## m-ZrO2, Ga-La pair (Ga_Zr–La_Zr), charge -2, atom: O with 1 Ga at 1.89 Å, 1 Zr at 2.06 Å and 1 La at 2.30 Å, 1.9 Å from the defect
r2SCAN meta-GGA results
O Bader charge q (ground state): -1.31 e
Δq_Bader(O) relative to the pristine bulk: -0.01 e

## alpha-quartz SiO2, Ga-Mg pair (Ga_Si–Mg_Si), charge 0, spin 1/2, about C1 symmetry, nucleus: Si with 4 O at 1.56 to 1.66 Å, 4.26 Å from the atom with the most spin
HSE06 hybrid DFT results
net unpaired spin inside the atomic Voronoi polyhedron: 0.000 electrons

## unsaturated bond on a Si atom bonded to three O atoms, close to the interface of SiO2 on Si(001), 3.1 Å into the amorphous SiO2 from interface 1, total charge 0, reaction: Si• + HF → Si-F + H
LC-ωPBE results
remark: one path at one site in one model; the products have a lower arrangement; not checked against measurements
E_a,rev: 1.78 eV
ΔE_rxn: -0.85 eV

## adatom of oxygen on the CoSi(100) surface terminated by a mixed cobalt–silicon layer, least tightly bound of 4 adsorbed O per cell (5.1 per nm²), on its energetically most favorable site, with the others kept on the surface
rev-vdW-DF2 results
O height above the topmost atoms of the clean surface: 0.92 Å
nearest-neighbor O–Si distance: 1.65 Å
nearest-neighbor O–Co distance: 1.89 Å
distance d_O–O to the nearest neighbouring O of the overlayer: 2.75 Å
partial charge on O from Bader analysis: -1.26 e

## TiN [Fm-3m], randomly distributed substitutional Cu on Ti sites, c = 12.0/100 per lattice site, or 24% relative to Ti sites only
r2SCAN on PBEsol geometries results
N(E_F): 0.24 states/(eV atom)

## elementary step IrH(CO)4* → Ir(CO)4* + H* on NH-covered Ir(111) with 5.8 preadsorbed NH per nm², surface cell area 1.03 nm²
r2SCAN+rVV10//rev-vdW-DF2 results
remark: the same calculation in rev-vdW-DF2 missed its lab check on clean surfaces' barriers; the layer rearranges into a higher form than its reference, and a lower one may exist
apparent activation barrier, referenced to the gas-phase reactant: -3.24 eV

## 4-layer GaSe with AbbA BccB CbbC BccB stacking, registry given bottom first, anions in caps
HSE06 on r2SCAN+rVV10 geometries results
remark: not checked against measurements
VBM energy at 0.08 of the Γ→M path referenced to the vacuum level above: -5.740 eV
VBM weight on layer 1 from the bottom: 14 %
VBM weight on layer 2 from the bottom: 36 %
VBM weight on layer 3 from the bottom: 36 %
VBM weight on layer 4 from the bottom: 14 %
E_CBM(Γ) − E_vac (top side): -3.607 eV

## reaction Rh(C2H4)(Cp)* → Rh(Cp)* + C2H4* on Rh(100)
optB88-vdW//rev-vdW-DF2 results
remark: the same calculation in rev-vdW-DF2 missed its lab check; a bond is so stretched that an adsorbate may be little more than its pieces; a pose with a barely broken bond is lower; the barrier may be far too high, as the path may not begin at the reactant's lowest pose
activation energy from the adsorbed reactant: 0.60 eV

## PtAl [P213], free-standing 0.73 nm thick (100) film, 6 atomic layers, both faces Al/Pt-terminated and cut 0.92 Å above the next Al/Pt layer, with 4.2 F atoms/nm² adsorbed in an ordered layer on the top face, 300 K, current along the more conductive in-plane <100> axis
PBEsol on rescaled r2SCAN geometries results
remark: not checked against measurements
G_ball/W: 3.62 G₀/nm
area-normalized ballistic conductance: 0.384 ×10¹⁵ S/m²
ballistic conductance per unit area relative to bulk: 1.84
electrical conductivity normalized to the bulk value for the same constant relaxation time: 1.80
ballistic conductance normalized to the clean-film value in the same crystallographic direction: 0.785

## Mo (bcc) grain boundary (Σ3, twist, (110) plane) with Ar solute, one impurity atom per 0.84 nm²
RPBE results
remark: only its sign in r2SCAN was checked against measurements
Rice-Wang strengthening energy per solute atom (positive = strengthening, negative = embrittling), solute left at its as-cleaved site: -6.53 eV

## anatase TiO2 [I41/amd], N on O's site, net spin 1 μB at charge +4 and 2 μB at charge +3, in a metastable form at charge +4
DD-r2SCAN results
remark: it has rearranged away from the named sites; one charge is never the lowest (negative U); one vibration describes it poorly; the host also self-traps holes; such barriers missed their lab check, and real ones can be far lower
classical hole capture barrier at charge +3 from the configuration coordinate diagram: 0.00 eV

## single Hf adatom at an A step (with a square microfacet) of Ni(111)
RPBE results
remark: the same calculation in r2SCAN+rVV10 missed its lab check on metal adatoms
atomic adsorption energy at the ascending step edge, relative to the free atom (negative if bound): -6.884 eV

## amorphous indium-gallium oxide (3:1 In:Ga), Ga atom (bonded to 5 O; 2.67 Å from the defect) at interstitial H (charge -1; as a hydroxyl; nearest metals In at 2.5 Å, Ga at 2.7 Å, In at 2.8 Å, In at 2.8 Å and In at 3.1 Å)
r2SCAN meta-GGA results
remark: not checked against measurements; a learned potential made the glass; metals trap two of the electrons, and in HSE06 such forms are almost never as stable as charge +1; without the cell's charged background, about 0.2 eV higher per unit of positive charge; with the core hole its sign may differ
Ga 1s binding energy shift without final-state effects, relative to the Ga average in the defect-free film: -0.04 eV
initial-state Ga 1s core-level binding energy shift relative to the same atom in the defect-free structure: -0.02 eV

## thermal ALD of Ti5Si3 on Si/Ti-terminated Ti5Si3(0001) from Ti(N(CH3)2)2Cl2, then SiH3N(CH3)2, doses: 10 Pa for 2 s then 100 Pa for 10 s, with 5 s purges
a mean-field microkinetic model on rev-vdW-DF2 (worse than guessing on published processes) results
remark: this model missed its lab check; growth from the precursor alone may be false; the model has no sink for the precursor's carbon, so any that stays limits growth; no growth of Ti5Si3, with solid TiC favoured; that may be false, as this functional puts deposition too far uphill
net per-cycle Si growth at 100 °C: 0.00 atoms/nm²
net per-cycle Ti growth at 100 °C: 0.00 atoms/nm²

## melt-quenched amorphous InGaZnO4 (quench rate 270 K/ps), Zn atom (neighbours O at 1.91 and 1.94 Å; H at 1.55 Å; nearest metal Zn at 2.95 Å; 1.55 Å from the defect) at an O vacancy with one H 2.1 Å away (charge -1; as H on metal; the missing O was bonded to 1 Ga and 3 Zn; the metals nearest to the vacant site are Ga at 1.7 Å, Zn at 1.8 Å, Zn at 2.0 Å, Zn at 2.6 Å and Zn at 2.7 Å)
r2SCAN meta-GGA results
remark: such values missed their lab check; a learned potential made the glass; it may ionize in a larger cell; metals trap two of the electrons, and in HSE06 such forms are almost never as stable as charge +1; includes a lasting rearrangement of the glass
electric quadrupole interaction constant C_Q(⁶⁷Zn): 53.5 MHz
asymmetry η_Q of the quadrupole coupling tensor: 0.43

## Ge3N4 [P63/m], β-Si3N4-type structure, in tension along [0001], other stresses relaxed
r2SCAN meta-GGA results
remark: not checked against measurements
engineering strain corresponding to the ideal tensile strength: 22.5 %